{"compound": "La₄Pt₃Ag", "space_group": "Pmm2", "system": "Ag-site Zn (Zn_Ag), 1/4 substitution", "method": "r²SCAN+D3(BJ)-ATM", "remark": "doubtful: it includes the strain energy of another functional's geometry", "substitution energy [eV]": -0.10}
{"compound": "A15 Ta₃Au", "system": "Ta-site vanadium, 1/24 substitution", "method": "PBEsol", "substitution energy [eV]": 0.04}
{"compound": "tetragonal Pt₃Al", "space_group": "P4/mbm", "system": "Pt-site Au (Au_Pt) (site 2 of 3), 1/24 substitution", "method": "rev-vdW-DF2", "remark": "doubtful: it includes the strain energy of another functional's geometry", "substitution energy [eV]": 0.48}
{"compound": "HfTiTe₄", "space_group": "P-3m1", "system": "Te-site As (As_Te) (site 2 of 4), 1/24 substitution", "method": "PET-OMat-S (machine-learned potential)", "remark": "doubtful: it includes the strain energy of another functional's geometry", "substitution energy [eV]": 0.74}
{"compound": "BeZnSi₂P₄", "space_group": "I-4", "system": "Zn-site Ga (Ga_Zn), 1/4 substitution", "method": "r²SCAN", "substitution energy [eV]": 0.91}
{"compound": "Ca₂Au₉Sn", "space_group": "C2/m", "system": "Au-site Pd (Pd_Au) (6-fold site), 1/27 substitution", "method": "HSE06", "substitution energy [eV]": -0.54}
{"compound": "Fe₂Si", "space_group": "P-3m1", "system": "Fe-site Os (Os_Fe) (next to 8 Fe), 1/24 substitution", "method": "SCAN+rVV10", "remark": "doubtful: it includes the strain energy of another functional's geometry", "substitution energy [eV]": 3.29}
{"compound": "In₂PAs", "space_group": "Cm", "system": "In-site Fe (Fe_In) (site 1 of 8), 1/16 substitution", "method": "SevenNet-l3i5 (machine-learned potential)", "substitution energy [eV]": 1.14}
{"compound": "ScCu₄Ga₃O₈", "space_group": "P2/m", "system": "Ga-site Si (Si_Ga) (site 3 of 3), 1/6 substitution", "method": "PET-OMat-S (machine-learned potential)", "substitution energy [eV]": -0.46}
{"compound": "HfSi₂", "space_group": "C2/c", "system": "Si-site Sn (Sn_Si) (next to 4 Hf and 4 Si), 1/20 substitution", "method": "PBEsol", "substitution energy [eV]": 0.91}
{"compound": "pyrite-type PdN₂", "system": "Pd-site Ru (Ru_Pd), 1/16 substitution", "method": "r²SCAN+D3(BJ)-ATM+SOC", "remark": "doubtful: it includes the strain energy of another functional's geometry", "substitution energy [eV]": 0.30}
{"compound": "stannite Cu2CdSnS4", "space_group": "I-42m", "system": "As substituting for Sn, 1 in 4", "method": "rev-vdW-DF2", "remark": "doubtful: it includes the strain energy of another functional's geometry", "substitution energy [eV]": 1.47}
{"compound": "InAl₅As₃Sb₃", "space_group": "P3m1", "system": "In-site Si (Si_In), 1/4 substitution", "method": "N12", "substitution energy [eV]": 1.08}
{"compound": "Au₂Sb", "space_group": "P6₃/mmc", "system": "Sb-site Si (Si_Sb), 1/8 substitution", "method": "r²SCAN+D3(BJ)", "substitution energy [eV]": 0.36}
{"compound": "NbCu₂Zn₃", "space_group": "P4/mmm", "system": "Zn-site Li (Li_Zn) (14-fold site), 1/12 substitution", "method": "optPBE-vdW", "remark": "doubtful: it includes the strain energy of another functional's geometry", "substitution energy [eV]": -0.23}
{"compound": "Ge", "space_group": "P43212", "system": "Sn substituting for Ge (site 1 of 2), 1 in 48", "method": "HSE06", "remark": "doubtful: it includes the strain energy of another functional's geometry", "substitution energy [eV]": 0.36}
{"compound": "LaCoIn5", "space_group": "P4/mmm", "system": "Y substituting for La, 1 in 4", "method": "r²SCAN", "substitution energy [eV]": 0.18}
{"compound": "2H beta-CuCNS", "system": "Cu-site Ni (Ni_Cu), 1/8 substitution", "method": "SevenNet-0 (machine-learned potential)", "substitution energy [eV]": 0.27}
{"compound": "Ga₃AlSb₄", "space_group": "Amm2", "system": "Sb-site Te (Te_Sb) (next to 4 Ga), 1/16 substitution", "method": "r²SCAN+D4", "remark": "doubtful: it includes the strain energy of another functional's geometry", "substitution energy [eV]": 0.51}
{"compound": "KGeH₃", "space_group": "Pm", "system": "Ge-site Sb (Sb_Ge), 1/6 substitution", "method": "WC", "remark": "doubtful: it includes the strain energy of another functional's geometry", "substitution energy [eV]": 1.94}
{"compound": "RuCo₂CuAl₄", "space_group": "C2/m", "system": "Co-site Mn (Mn_Co), 1/8 substitution", "method": "PET-OMat-S (machine-learned potential)", "substitution energy [eV]": 0.86}
{"compound": "CoSn2", "space_group": "I4/mcm", "system": "Zn substituting for Co, 1 in 8", "method": "HSE06", "substitution energy [eV]": 0.16}
{"compound": "CaCuSn", "space_group": "Pnma", "system": "Sn-site Pb (Pb_Sn), 1/8 substitution", "method": "r²SCAN+SOC", "remark": "doubtful: it includes the strain energy of another functional's geometry", "substitution energy [eV]": 0.27}
{"compound": "orthorhombic AgCNS", "space_group": "Pnnm", "system": "Bi substituting for S, 1 in 8", "method": "HSE06", "substitution energy [eV]": 2.21}